Calculated properties

Os (space group P6_3/mmc), calcium diffusion via vacancies, substitutional on the Os site, paired with V_Os
functional: r²SCAN
Bader charge on Ca at the saddle point: 1.17 e
magnetic moment of Ca at the transition state: 0 Bohr magnetons
relaxation volume at the saddle point: 6.2 Å^3
shortest Ca–Os separation in the transition-state geometry: 2.68 Å

hydroxylated m-HfO2(-111) surface (OH coverage: 2.3 nm⁻² terminal, 2.3 nm⁻² bridging), those unreacted O-H bonds that were held in place (4 per cell) around the step O-H* + SiMe3Cl → O-SiMe3* + HCl, 1.3 nm² per periodic cell
functional: finite-field PBEsol
remark: not checked against measurements; each bond is taken as a local mode
total integrated IR intensity of their stretching bands before the step (out-of-plane polarization): 104 km/mol

OSG network (SiCOH) of composition Si22C22O33H66 with as many CH3 groups as silicon atoms, reaction Si-O + CH3OH → Si-OCH3 + H-O of one molecule with one Si-O bond, at one 1.64 Å bond picked for a low transition state, with the attacked Si bonded to 3 O and 1 C, and the leaving O to 2 Si at an angle of 127° to the bond, before the molecule comes
functional: r²SCAN+rVV10
remark: the glass is a bond-switching model
net Bader charge of the silicon atom under attack: 3.14 e
Bader charge on the leaving O atom: -1.64 e

clean (010) face of orthorhombic NiSi (Pnma, shortest axis b), I atom (bonded to Si of the surface) of reacted HfI4 (split into HfI2 (on Ni and Si), I (on Ni) and I (on Si)), coverage 0.89 × 10¹⁴ cm⁻²
functional: r²SCAN ΔSCF on r²SCAN+rVV10 geometries
remark: its lab check passed, but had no case like this; the thin slab distorts; the surface is metastable, as it has a lower form; other products may be lower
I 3d5/2 binding energy (referenced to the Fermi level, calibrated to one measured line): 619.22 eV

ordered Hf0.5Zr0.5O2 (space group Pc), hydrogen–vacancy defect pair (H_{i}–Vac_{O}), O site, CN = 2 Hf + 1 Zr, ⟨d⟩ = 2.11 Å, M = 1 μB (q = +2) and 0 μB (q = +1), metastable geometry for q = +1
functional: HSE06
remark: one charge is never the lowest (negative U); the pair isn't bound at some charges; the host also self-traps holes; such values missed their lab check
PL band width W(0 K) for hole capture by the +1 state: 0.48 eV

aqueous oxidation of the Si-B bond of SiH2(OH)-BH3⁻ (a cluster model of boron-doped silicon) by ClO⁻, concerted oxidation with 3 additional explicit waters, etchant concentration 1 mol L⁻¹
functional: DLPNO-CCSD(T)/CBS//B3LYP-D4 plus ωB97M-V/SMD solvation
remark: this method missed its lab check; continuum solvation is poor at so high a charge; only the oxidant's O transfer was searched, and its Cl transfer may be much faster
free energy of activation ΔG_act (25 °C, max. rise from reactants or any prior minimum): 80.9 kJ/mol
log10 of the reaction rate per bond in 1/s from the Eyring equation at 25 °C with 1 M etchant: -1.4

regular Si-O bond near the interface of SiO2 on GaN(1-100), 1.3 Å into the amorphous SiO2 from interface 1, total charge 0, reaction: Si-O + H2O → Si-OH + H-O
functional: r²SCAN
remark: one path at one site in one model; the bonds that change differ from those named; may include a change elsewhere in the stack; not checked against measurements
relative energy of the initial state (zero: separated neutral site and H2O gas molecule): -0.16 eV
relative energy of the transition state (zero: separated neutral site and H2O gas molecule): 1.99 eV
energy of the final state with respect to the neutral site plus free H2O: -0.50 eV

single W adatom on 1.5% biaxially tensile-strained Cu(111)
functional: RPBE
remark: not checked against measurements
hopping barrier along the easiest diffusion direction: 0.015 eV